Crystal & Symmetry & Case & Method & Remark & Result \\
\hline
triclinic Ag2ScInF12 & P-1 & start: r²SCAN & G0W0@r2SCAN & - & smallest vertical quasi-particle gap at the G₀W₀ level with an r²SCAN reference 2.90 eV; energy of the minimum direct gap above Eg in r²SCAN-based G₀W₀ 0.06 eV \\
monoclinic K2Be2TeS4 & C2/m & - & r2SCAN, of the electrons alone, at long wavelengths & - & refractive index n 2.274; birefringence 0.826 \\
orthorhombic CsPbSb & Imm2 & temperature: 600, doping: 20 & r²SCAN & - & ratio of best-axis to polycrystalline power factor (p-type) 2.99 \\
rhombohedral SnP2S6 & R3 & - & a calculation of effective masses (r2SCAN on HSE06's structure, without spin-orbit coupling) & - & smallest principal effective mass of holes 0.98 m_e; splitting between the top two valence bands at the VBM 0.08 eV; minimum interband spacing to the next-higher band over near-edge electron states 2.24 eV; closest approach in energy of the top valence band to the next lower band around the VBM 0.04 eV; r2SCAN mean effective mass m* of the heavier carrier type 1.47 m_e \\
cubic MnPdAs & F-43m & - & GGA-PBE & - & mass density 7.31 g cm⁻³; energy relative to competing phases 122 meV per atom; cohesive energy 3.70 eV/atom; density of states at the Fermi energy 0.29 per eV per atom \\
tetragonal Ba2Bi4GeS10 & P42/mbc & - & r2SCAN+rVV10 & - & V/N 25.8 A^3/atom \\
tetragonal BaMgHgP & P4/nmm & - & r2SCAN+rVV10, from the optical spectrum & - & plasma frequency of the conduction electrons 2.91 eV \\
double perovskite Sr2CrSbO6 & C2/m & - & r2SCAN+U & - & closest approach in energy of the top valence band to the next lower band around the VBM 0.19 eV; smallest principal effective mass of holes 2.21 m_e; mh* along the heaviest direction 4.53 m_e; splitting between the top two valence bands at the VBM 0.30 eV \\
rhombohedral scandium oxychloride & R-3m & - & HSE & - & computed Eg 5.13 eV \\
monoclinic Ge2ICl3 & Cm & - & r²SCAN & - & enthalpy of formation -0.74 eV/atom \\
Li15AgS8 & F-43m & - & r2SCAN+rVV10 & - & mass density 2.09 g cm⁻³; cohesive energy 3.59 eV/atom \\
CsKLiGaF6 & F-43m & - & GGA-PBEsol & without LO-TO splitting & highest optical phonon frequency at Γ 481 1/cm \\
tetragonal LaCuAl4Si2 & P4/mmm & - & GGA-PBEsol & - & mass density 4.30 g cm⁻³; density of states at the Fermi energy 0.41 per eV per atom \\
hexagonal BaAuGe & P-6m2 & - & phonons alone in PBEsol, at 300 K & - & electronic mean free path ℓ at room temperature 2.5 nm \\
hexagonal Ni3Pd3Ge2Si & P-62m & - & LDA & - & net magnetization 0.00 μB per atom \\
CsSbAsF7 & P-1 & - & r²SCAN & - & enthalpy of formation -2.54 eV/atom \\
tetragonal CaBeAsF & P4/nmm & - & r²SCAN & - & mass density 3.83 g cm⁻³; energy relative to competing phases -14 meV per atom; cohesive energy 4.49 eV/atom \\
tetragonal RbLiO & P4/nmm & - & r²SCAN & - & mh* along the heaviest direction 6.54 m_e; splitting between the top two valence bands at the VBM 0.00 eV; minimum interband spacing to the next-higher band over near-edge electron states 2.57 eV; closest approach in energy of the top valence band to the next lower band around the VBM 0.00 eV \\
rhombohedral RbGeF3 & R3m & - & r²SCAN & - & mass density 3.61 g cm⁻³; energy relative to competing phases 129 meV per atom; cohesive energy 4.03 eV/atom \\
β-zirconium nitride chloride & - & - & r2SCAN+rVV10 with independent particles and HSE06's gap, at 589 nm & - & refractive-index anisotropy Δn at 589 nm (when below the direct energy gap) 0.143; refractive index n at 589 nm (below the direct band gap) 2.39 \\
tetragonal Mg3Sn & I4/mmm & - & r²SCAN & - & V/N 22.4 A^3/atom \\
tetragonal KPdH2 & P4/mmm & - & phonons alone in r2SCAN, at 300 K & - & electron λ_mfp (300 K, r2SCAN) 45.9 nm \\
hexagonal dihafnium sulfide & P63/mmc & - & HSE06+D3 & - & V/N 18.3 A^3/atom \\
monoclinic LaBiGeO5 & Cc & - & r²SCAN & - & enthalpy of formation -2.30 eV/atom \\